Simulation summary

Crystal, Space group, System, Functional, Remark, Result
rhombohedral Cu₃InO₂, "R3̄m, no. 166", "F_O, 1/8 substitution", PBEsol, -, substitution energy E_sub -0.38 eV
Ge2BiSbTe5, Cm, "(010) surface, 6.2 Å film", PBEsol, doubtful: it includes the strain energy of another functional's geometry, surface energy σ 0.18 J m-2
MgLaTl, P-62m, -, PBE, -, D(E) averaged from about 0.4 eV below to about 0.4 eV above EF 0.516 states/eV per atom; shear modulus (VRH average) 30.58 GPa; Hill-averaged Young's modulus 75.13 GPa; c11 77.04 GPa; c12 25.32 GPa; c13 32.40 GPa
orthorhombic PbSi₂C₃, "Imm2, no. 44", "(100) surface, film 8.2 angstroms in thickness", PET-OMat-S (machine-learned potential), -, surface energy σ 1.92 J m-2